Calculated properties

HSE06 run on MoW7Se16 (P-6m2) finished: ε_inf = 11.5, n = 3.39, Δn = 1.290, R (below Eg) = 0.296, electronic part of the polarisability (αel) = 92.1 Å³ per formula unit